DFT results

1. half-Heusler SnIrMn, (110) facet: learned potential, on a structure that it relaxed and DFT didn't hydrogen adatom adsorption energy E_ad predicted by an ML potential on its own relaxed structure -0.56 eV, ΔE_ads of OH (ML potential for both geometry optimisation and energy) -0.71 eV, adsorption energy difference E_ads(H) − E_ads(OH) from MLIP relaxations 0.14 eV
2. C49 HfGe2, (021) facet: learned potential, on a structure that it relaxed and DFT didn't hydrogen adatom adsorption energy E_ad predicted by an ML potential on its own relaxed structure -0.09 eV, ΔE_ads of OH (ML potential for both geometry optimisation and energy) -1.17 eV, adsorption energy difference E_ads(H) − E_ads(OH) from MLIP relaxations 1.08 eV